First-principles data

We ran MS2 on NbAl2 (P2/m) and found that its density of electronic states g(E) within roughly 0.2 eV on either side of the Fermi level is 0.468 states/eV per atom.

We ran optB88-vdW on Ca2Ir3As (R-3m) and found that its density of electronic states g(E) within roughly 0.2 eV on either side of the Fermi level is 0.521 states/eV per atom.

When AgLaZnIn2 (I4mm) (fixed MgLaZnIn2 cell) is calculated with DFT-HSE06, the density of electronic states g(E) within roughly 0.2 eV on either side of the Fermi level is 0.443 states/eV per atom.

When TiRhGe (P-62m) is calculated with DFT (LDA), the density of electronic states g(E) within roughly 0.2 eV on either side of the Fermi level is 0.960 states/eV per atom.